the reaction Ir(C2H5)Cl2* + H* → IrCl2* + C2H6* on Ir(111) was studied in harmonic transition-state theory on RPBE//rev-vdW-DF2, where its log10 of the forward rate constant in s⁻¹ at 200 °C, per site at unit coverages equals 6.9, its log10 of the forward rate constant in s⁻¹ at 300 °C, per site at unit coverages equals 7.9 and its log10 of the forward rate constant in s⁻¹ at 400 °C, per site at unit coverages equals 8.7.

Within r2SCAN meta-GGA, silicon on the carbon site next to hydrogen at an interstitial site in 4H-SiC (4H polytype, charge -1, Cs symmetry, local vibrational mode: the 2nd highest of 3) is found to have a Δω_harm (H→D at the defect) of -384.8 cm⁻¹ and a ratio of harmonic wavenumbers before and after replacing the H atom in the defect with deuterium of 1.357.

Within ωB97M-V without VV10//ωB97X-D3(BJ), gaseous ZrCpF3 (name: (cyclopentadienyl)trifluorozirconium) is found to have a permanent dipole moment (PDM) of 3.37 D.

Within scalar-relativistic r2SCAN, a neutral Ne atom interacting with a neutral Mg atom in vacuum (lowest unrestricted SCF solution located) is found to have a ⟨S²⟩ value at R = 1.4 Å of 0.00, a ⟨S²⟩ value at R = 1.5 Å of 0.00, a ⟨S²⟩ value at R = 1.6 Å of 0.00, a ⟨S²⟩ value at R = 1.8 Å of 0.00, a ⟨S²⟩ value at R = 2 Å of 0.00 and a ⟨S²⟩ value at R = 2.2 Å of 0.00.

Within r2SCAN + T-matrix and Boltzmann transport, a substitutional fluorine impurity at the phosphorus site in indium phosphide (InP) (q = +2, F relaxed off-site, no electron–phonon scattering, defect density 1e20 cm⁻³) (remark: this method missed its lab check on dopants that give free carriers; the defect's scattering is probably a little low; rough, as a distortion around the defect is nearly unstable) is found to have a LTC at 300 K with the defect modelled solely by changes in interatomic force constants of 13.6 W/(m K).

pyridine adsorbed on fluorinated wurtzite ZnO(10-10), with 11.9 F per nm² (coverage 0.75 × 10¹⁴ cm⁻², molecular state) was studied in r2SCAN+rVV10 (remark: the surface is metastable, as it has a lower form; a bond of the surface opens), where its net atoms-in-molecules (Bader) charge on the adsorbate equals 0.17 e and its VL shift upon adsorption equals -1.41 eV.

Within r2SCAN+rVV10, the etch step *Hf + *NH2 + HF(g) + H2O(g) → *Hf-F + H2O(g) + NH3(g) (HF turning NH2 into NH3, with H2O as the proton's relay) on aminated monoclinic HfO2(001), with 3.8 bridging NH2 and 3.8 bridging OH per nm² (1.06 nm² cell) (remark: not checked against measurements; a better way to the gas may need less; the surface is metastable, as it has a lower form) is found to have an effective activation energy E_a,eff (largest uphill climb from any state to a later one, desorption included) of 1.87 eV.

Tetrakis(dimethylamido)hafnium adsorbed on a full inhibitor layer of acetylacetone (enol) (bound by Hacac + OH* → C5H7O2* + H2O; 3.1 per nm²), less one molecule per cell, on non-crystalline Ta2O5 with 4.7 surface OH groups per square nanometer (slab cell with a surface area of 1.27 nm²) was studied in optB88-vdW//r2SCAN+rVV10 (remark: not checked against measurements; one patch of a glass that a learned potential made; the slab has a lower form), where its adsorption energy of the intact molecule, negative when bound equals -1.05 eV.

cleavage of hydrogen from surface-bound TaHCl4, with TaCl4 and H both staying adsorbed, on Al3Ta(110) terminated by aluminum was studied in optB88-vdW//rev-vdW-DF2 (remark: this method puts whole depositions too far uphill; the program warned about an electronic state), where its reaction energy relative to isolated adsorbed species, without coadsorbate interactions equals -0.08 eV.

the electron-induced breakup of a free Zn(SiH3) molecule into atomic zinc, the SiH3⁺ cation and 2 outgoing electrons was studied in ωB97M-V//ωB97X-D3(BJ) (remark: not checked against measurements), where its 0 K thermochemical threshold energy equals 8.60 eV.

non-polar orthorhombic (Pbcn) HfO2 with Mn on 6.25% of the cation sites and compensating vacancies on 3.12% of the O sites (stress-free, one quasi-random Hf30Mn2O62 cell) was studied in r2SCAN+rVV10 (remark: not checked against measurements), where its ΔE vs. Pca2_1 equals 95.6 meV per formula unit.

C on O's site in a stack of amorphous Al2O3 between TiN(001) electrodes (N = 8.6×10¹³ cm⁻², 2.1 Å from the electrode's outermost plane at interface 1, site with 3 Al and 1 Ti bonds) was studied in HSE06 hybrid DFT (remark: one site in one model; includes a wider rearrangement of the stack; not checked against measurements), where its E_form at the electrode E_F vs. graphite and molecular O2 equals 6.07 eV.

the Si-Ge oxidation reaction of SiH(GeH3)F-GeH3 (a molecular model of SiGe) with aqueous peroxyacetic acid (extra explicit H2O: 3, etchant: 1 mol/L, reaction type: multistep oxidation) was studied in B3LYP-D4/C-PCM (remark: this method missed its lab check; ωB97M-V's barriers for Ge and SiGe are far above those from measured etch rates), where its Gibbs free energy increase at 25 °C between the two points that define the ωB97M-V barrier equals 61.5 kJ mol⁻¹.

H(ads) on Mo(110) with an existing CN coverage of 4.6 nm⁻² (lateral cell area: 1.75 nm²) was studied in rev-vdW-DF2 (remark: this method missed its lab check on clean surfaces), where its E_form (ref. H2(g)) equals -0.52 eV.

An ordered monolayer of the phosphonic acid C12H27O3P (R-PO(OH)2 → RPO3H* + ½ H2, R = dodecyl) on unmodified cobalt (0001) (coverage 3.17 molecules nm⁻², 1 per surface cell) was studied in rev-vdW-DF2 (remark: this kind of calculation missed its lab check), where its molecular layer thickness, taken as the vertical distance from the uncoated surface's top atom to the layer's top atom, H not counted equals 11.4 Å.

Within scalar-relativistic LDA, an isolated pair of neutral Cl and Y atoms (lowest electronic state found, head-on collision, by centre-of-mass energy) (remark: not checked against measurements) is found to have a r_min at 1 eV of 1.718 Å, a r_min at 3 eV of 1.665 Å, a r_min at 10 eV of 1.533 Å, a r_min at 30 eV of 1.332 Å, a r_min at 100 eV of 1.048 Å and a r_min at 300 eV of 0.790 Å.